Computed values

## MgHfGa2 (P4/mmm)
r2SCAN results
elastic constant C13: 63.03 GPa
elastic constant C33: 192.1 GPa
elastic constant C44: 61.87 GPa
Poisson's ratio (Hill average): 0.234
longitudinal speed of sound in a polycrystal: 4.706 km/s
transverse speed of sound in a polycrystal: 2.774 km/s

## Sn2GeSi5 (P-42m)
HSE06 results
transverse speed of sound in a polycrystal: 3.644 km/s
elastic Debye temperature: 417.6 K

## ZnSnO3 (R32)
rigid-ion Morse (force field) results
bulk modulus: 160 GPa

## TaRhNi4 (F-43m), +1.5% biaxial strain in the (001) plane
LDA results
density of states within about 0.2 eV of the Fermi level: 1.183 states/eV per atom

## ordered Ba0.5Sr0.5Te (R-3m), ε_[11-20] = -1.5%, uniaxial
PBEsol+D3 results
calculated smallest direct gap: 2.279 eV

## Mo4S7Se (Cm)
PET-MAD-S 1.6+D3(BJ) (machine-learned potential) results
formation energy: -1.03 eV/atom

## KAlSbH (R3m), +2% equibiaxial strain in (0001)
r2SCAN results
strain normal to the (0001) plane: -0.793 %

## wurtzite-stannite Cu2CdSiSe4, ε_[100] = -1%, uniaxial
PET-OMat-S (machine-learned potential) results
volume: 23.0 Å³/atom